Computed values

DFT (PBEsol) gives Sr2MgB2S6 in C2/m an average electron effective mass of 0.81 m_0. DFT (r2SCAN) predicts that Cu3Zr2TiN6 in C2/m (remark: without LO-TO splitting) has a maximum zone-center phonon frequency (no LO-TO splitting) of 679 cm-1. DFT (r2SCAN) gives CsGaTe2 in C2 an average electron effective mass of 1.04 m_0. r2SCAN-L gives V2Al in Cmcm (at 9 GPa) a density of states within about 0.2 eV of the Fermi energy of 0.848 states/eV per atom. N12 predicts that Ta2GaB in P63/mmc has a volume per atom of 14.6 Å3/atom. hybrid DFT (HSE06) predicts that Mg2Al2O5 in Ima2 (remark: doubtful: it includes the strain energy of another functional's geometry) has a ΔEf of -2.89 eV atom⁻¹. DFT (PBEsol) predicts that SrCaPbSnO6 in Pc has a Γ-point frequency of the computational cell's topmost phonon branch of 636.2 cm-1 and a ΔH_mix relative to Sr2PbSnO6 (P21/c) and Ca2PbSnO6 (P21/c) of 5.795 meV atom⁻¹. hybrid DFT (HSE06) predicts that ordered PbSi0.5Ge1.5 in Cm (at 6 GPa) has a density of states within about 0.2 eV of the Fermi energy of 0.014 states/eV per atom.